With rev-vdW-DF2, we obtain for OH adsorbed on W(110)-(2×1)-O with 0.5 ML O in threefold hollows (adsorbed as the whole molecule, 0.88 per square nanometre) (remark: not checked against measurements) an adsorption energy (negative if bound) of -4.27 eV. Calculations on Sb substituting for Te in free-standing monolayer 2H-MoTe2 with rev-vdW-DF2 (remark: not checked against measurements) yield a formation energy when neutral (from solid Sb and solid Te) of 1.24 eV. Calculations on the H2O2-induced oxidation in water of the Ge–Si linkage in a Ge(SiH3)2(OH)–SiH3 cluster representing SiGe (with 3 extra water molecules treated explicitly, 1 mol L⁻¹ etchant, oxidation via a multistep mechanism) with r2SCAN-D4/SMD//B3LYP-D4 (remark: this method missed its lab check; the change with temperature is unreliable; ωB97M-V's barriers for Ge and SiGe are far above those from measured etch rates) yield a log10 of the Eyring rate per bond in s⁻¹ (80 °C, 1 mol/L of etchant) of 1.4. With ωB97M-V//r2SCAN+rVV10, we obtain for the etch reaction NiO(s) + 2 HCOOH(g) → Ni(HCOO)2(g) + H2O(g) of solid NiO [Fm-3m] (remark: only r2SCAN+rVV10 has a lab check's verdict; another spin state is close in energy) an overall reaction energy per atom removed of 1.41 eV.